Simulation summary

Crystal & System & Functional & Remark & Transition level above valence band of 4H-SiC (+1/0) [eV] \\
\hline
interstitial H near the interface of SiO2 on the polar faces of 4H-SiC & 4.1 Å into the amorphous SiO2 from interface 2, the C face, (000-1), of 4H-SiC against SiO2, bonded to 1 O at charge +1, bonded to 1 Si at charge -1 & HISS & one site in one model; one charge is only metastable; the same calculation in HSE06 missed its lab check & 4.10 \\